Formula, Case, Theory, Remark, Mean nearest-neighbor distance of V [Å], Displacement of V from the lattice site [Å], Mean nearest-neighbor distance of the replaced atom in the undoped host [Å]
"V-substituted 2H-MoTe2 (P63/mmc, 4.17% of Mo replaced, N_V = 5.4×10²⁰ cm⁻³)", "layered bulk, periodic neutral impurities, cell held at the host r2SCAN+rVV10 lattice, point group -6m2 at the dopant", r²SCAN+rVV10, not checked against measurements, 2.685, 0.00, 2.722